Formula & Space group & System & Method & Average distance d$_{avg}$ from Na to the 4 nearest atoms [Å] & Average distance d$_{avg}$ from K to the 4 nearest atoms [Å] \\
\hline
ordered K$_{0.5}$Na$_{0.5}$InAs & Cm, monoclinic & 1:1 superlattice & HSE & 3.222 & 3.237 \\